DFT results

cubic Os₂TiSi (space group #225) by DFT-PBEsol → ΔEf -0.65 eV per atom
orthorhombic MoLaN₃ (space group #40) by rev-vdW-DF2 (remark: doubtful: it includes the strain energy of another functional's geometry) → ΔEf -1.05 eV per atom
triclinic Ti₃ZrS₈ (space group #1) by DFT-PBEsol → ΔEf -1.33 eV per atom
tetragonal Pb₂ZnCdAs₄ (space group #82) by DFT-HSE06 → ΔEf -0.07 eV per atom
orthorhombic RuTaSi (space group #63) by mBEEF (remark: doubtful: it includes the strain energy of another functional's geometry) → ΔEf -0.50 eV per atom
orthorhombic MgSi₂O₅ (space group #63) by DFT-PBEsol → ΔEf -2.68 eV per atom
hexagonal TaZrSi (space group #189) by DFT (LDA) → ΔEf -0.68 eV per atom
tetragonal ZnLu₂La (space group #99) by DFT-r2SCAN → ΔEf -0.13 eV per atom
tetragonal ZnMg₂Ba₃ (space group #123) by DFT-HSE06 → ΔEf -0.09 eV per atom
tetragonal HgMgSi₂As₄ (space group #82) by DFT-PBEsol → ΔEf -0.14 eV per atom
Zn4STe3 (space group R3m) by DFT-PBEsol → ΔEf -0.45 eV per atom
orthorhombic HfCdAg₂Se₂Te₂ (space group #42) by BEEF-vdW → ΔEf -0.46 eV per atom
monoclinic Th₄N₄Cl₃F (space group #8) by r2SCAN+SOC (remark: doubtful: it includes the strain energy of another functional's geometry) → ΔEf -2.56 eV per atom
In5As3Sb2 (space group R3m) by PET-MAD-S 1.6+D3(BJ) (machine-learned potential) → ΔEf -0.28 eV per atom
rhombohedral PtNa₂I₆ (space group #148) by rVV10 → ΔEf -0.99 eV per atom
monoclinic MgCdSSe (space group #6) by SCAN+rVV10 → ΔEf -1.14 eV per atom
rhombohedral Sc₃InO₆ (space group #148) by DFT-PBEsol → ΔEf -3.04 eV per atom
In2Ga2As3Sb (space group P3m1) by DFT-PBEsol → ΔEf -0.15 eV per atom
Ti3Mo2 (space group I4/mmm) by vdW-DF3-opt1 → ΔEf -0.07 eV per atom
tetragonal Sc₄Lu (space group #139) by DFT-PBEsol → ΔEf 0.05 eV per atom
rhombohedral ZnFeLu₂O₆ (space group #148) by DFT-PBEsol → ΔEf -2.40 eV per atom
Ti3C2 (space group R3m) by PET-OMAD-S (machine-learned potential) → ΔEf -0.80 eV per atom
monoclinic Ti₂HfScC₄ (space group #10) by DFT-r2SCAN → ΔEf -0.89 eV per atom
rhombohedral Al₃ZnTi₂ (space group #166) by DFT-HSE06 → ΔEf -0.36 eV per atom
monoclinic PuCs₂Br₅Cl (space group #8) by TM (remark: doubtful: it includes the strain energy of another functional's geometry) → ΔEf -1.94 eV per atom
orthorhombic Sn₄SSe₃ (space group #47) by vdW-DF3-opt2 (remark: doubtful: it includes the strain energy of another functional's geometry) → ΔEf -0.49 eV per atom
RbKZnO2 (space group I4mm) by DFT (LDA) → ΔEf -1.53 eV per atom
tetragonal Ag₂Ba₂SeTeH₂ (space group #99) by DFT-HSE06 → ΔEf -0.90 eV per atom
tetragonal AgCsC₂ (space group #123) by RPA@r2SCAN → ΔEf 0.29 eV per atom
SnPb3Ge4Si4 (space group P1) by vdW-DF2 (remark: doubtful: it includes the strain energy of another functional's geometry) → ΔEf 0.27 eV per atom
tetragonal Mo₅HfGe₂ (space group #115) by DFT-HSE06 → ΔEf -0.22 eV per atom
tetragonal CdP₂ (space group #98) by DFT-PBEsol → ΔEf -0.11 eV per atom